DFT results

According to r2SCAN, Ti3W2N6 (R-3m) has a volume of 10.4 Å³/atom.

At the r2SCAN+rVV10 level, a C1 F6 O2 Te1(32̄1̄2) slab (R3̄, No. 148) shows a specific surface energy of 0.10 J/m².

According to r2SCAN, an Ag2 B2 Mg1 Na1 Pt6(0001) slab (P6/mmm, No. 191) has a specific surface energy of 1.13 J/m².

According to r2SCAN, AgAuSe (C2/m) has a net spin moment of 0.00 μB/atom.

At the the study of doping limits (r2SCAN+rVV10, against HSE06's band edges) level, Zr4Ni4Ge3Si (P-43m) shows a lowest Fermi level attainable by p-type doping, referenced to the VBM of -0.30 eV and an n-type dopability limit below the conduction-band minimum (CBM) of -0.93 eV.

According to HSE06, AgAlGeS4 (Pc) has a theoretical Eg^dir of 3.47 eV, a theoretical band gap with SOC of 3.28 eV, a crystal density of 3.49 g/cm³ and a decomposition energy ΔEd (compound minus competing phases) of 26 meV atom⁻¹.

At the r2SCAN+rVV10 level, Te3 Y2 (R3̄m, No. 166) shows a heat of formation of -1.61 eV per atom.

At the r2SCAN+rVV10 level, F6 Pb1 Si1 (R3̄m, No. 166) shows a volume of 11.8 Å³/atom.

At the r2SCAN level, Al1 F8 Li1 Mg2 (P4̄2₁m, No. 113) shows a shear modulus G of 49 GPa and an elastic modulus of 123 GPa.

According to HSEsol, Ag15 B1 Cd8 Ge8 Se32 (P1, No. 1) has a heat of formation of -0.34 eV per atom.

According to r2SCAN, a Pt2 Sb1 Sc2 Sn1(113) slab (P4̄m2, No. 115) has a specific surface energy of 1.44 J/m².

At the r2SCAN+rVV10 level, La2 O2 S3 Sn1 (Pnma, No. 62) shows a crystal density of 5.33 g/cm³, a decomposition energy ΔEd (compound minus competing phases) of -32 meV atom⁻¹ and an atomisation energy per atom of 5.77 eV per atom. In experiments on La2 O2 S3 Sn1 (orthorhombic), the density is 5.37 g/cm³ (single crystal, calculated from lattice parameters).